First-principles data

monoclinic Cr2Ta2C3 in C2/m, monoclinic, (010)-plane biaxial strain: +2% / SevenNet-l3i5 (machine-learned potential) (remark: without LO-TO splitting) / highest zone-center phonon frequency 634 cm⁻¹
orthorhombic TiRuCN in Pmm2, orthorhombic / PBEsol / formation energy -0.27 eV per atom
trigonal HfMoSi2C4 in P3m1, trigonal, (0001)-plane biaxial strain: -2% / SOGGA11 / volume 12.0 Å³ per atom
trigonal HfTi2GeC4 in P3m1, trigonal / r2SCAN / calculated band gap 1.03 eV
orthorhombic Ni2AgIn3 in Cmmm, orthorhombic / MACE-MPA-0 (machine-learned potential) (remark: without LO-TO splitting) / highest zone-center phonon frequency 197 cm⁻¹
orthorhombic HfTi3CN2 in Imm2, orthorhombic / PBEsol / volume 11.6 Å³ per atom
KLiZnSe2 in I-4m2 / PBE0 / calculated band gap 3.52 eV
tetragonal Pd4PtAg4 in I4/mmm, tetragonal, -2% strain applied along the [001] axis / EAM (force field) (remark: without LO-TO splitting) / highest zone-center phonon frequency 177 cm⁻¹
monoclinic Co3Pt6Cu2Ni in C2/m, monoclinic / EAM (force field) / shear modulus (Hill average) 59.40 GPa / Young's modulus (Hill average) 163.1 GPa / highest zone-centre vibration of the computed cell 250.6 cm⁻¹ / energy of mixing from CoPt2Cu and CoPt2Ni in the R-3m structure 1.097 meV/atom / Poisson's ratio (Hill average) 0.373 / longitudinal speed of sound in a polycrystal 4.216 km/s
hexagonal yttrium dialuminide in P6/mmm, hexagonal, (0001) in-plane biaxial strain of +2%, no out-of-plane cell relaxation / LDA / density of states within about 0.2 eV of the Fermi level 0.413 states/eV per atom / mean Fermi velocity 5.654 10⁵ m/s / mean in-plane stress, positive in tension 4.077 GPa
orthorhombic MgSiN2 in Pna21, +0.8% biaxial strain in the (001) plane / PBEsol / lowest optical phonon at the zone centre (negative if imaginary) 215.8 cm⁻¹ / mean electronic relative permittivity 4.435 / long-wavelength refractive index (mean over directions) 2.106
W2MoAl in Ama2 / PBEsol / resistivity at 300 K 23.7 μΩ cm
monoclinic Ag3NbS2Te2 in C2, monoclinic / PBEsol (remark: doubtful: the gap is so narrow that the bands may be inverted) / mean electron effective mass 0.58 electron masses
tetragonal AuGaS2 in P42/m, tetragonal / MACE-MPA-0 (machine-learned potential) / bulk modulus 8 GPa
Sn2S3Se in P-1 / SevenNet-l3i5+D3(BJ) (machine-learned potential) / volume 24.1 Å³ per atom
monoclinic aluminum tantalate in P2/c, monoclinic / r2SCAN / calculated smallest direct gap 4.475 eV